compound, system, functional, remark, total-energy difference E_tot − E_tot(polar) [meV per 10-atom cell]
CuInP2S6-type monolayer of CuSbP2S6, "in a form with the mobile ion in the middle plane, moved towards the phosphorus, on the polar form's lattice", r²SCAN+rVV10, not checked against measurements, 227.29